Computed values

At the transition-state theory on r2SCAN+rVV10 level, MoCl5 adsorbed on a full inhibitor layer of benzoic acid (bound by PhCOOH → C7H5O2* + ½ H2; 2.0 per nm²), less one molecule per cell, on bare W(110) surface (1.48 nm² supercell, gas pressure 10 Pa) (remark: not checked against measurements; with estimated vibrations) shows a log10 of the equilibrium fractional coverage by the intact molecule at 400 °C, ignoring reactions of 0.0.